4H-carborundum (No. 186), Ti-C pair (Ti_Si–C_i), 4H polytype, charge state -2, point group Cs by RPBE at r2SCAN's lattice => C-C bond distance at the defect site 1.462 Å